Compound & Space group & Method & Result \\
\hline
IrOs$_{2}$Sc$_{3}$Ge$_{2}$B & Amm2, no. 38 & Meep, on r2SCAN & wire-grid extinction ratio at 365 nm 42.8 dB; wire-grid transmittance at 365 nm 62 % \\
Ni$_{4}$Se$_{2}$O$_{6}$ClF$_{3}$ & Pc, no. 7 & r2SCAN meta-GGA & density 4.85 g/cm³; energy above competing phases 43 meV/atom; cohesive energy 4.13 eV/atom \\